DFT results

Pt5Cu4 (I4/mmm)
functional: AM05
remark: doubtful: it includes the strain energy of another functional's geometry
formation energy from the elements: -0.08 eV/atom

AgCu2PTe4 (I-42m)
functional: PET-MAD-S 1.6 (machine-learned potential)
formation energy from the elements: -0.05 eV/atom